Calculated properties

* MgTe₂O₅ (space group Pbcn, #60): HSE06 hybrid DFT calculated smallest direct gap 3.37 eV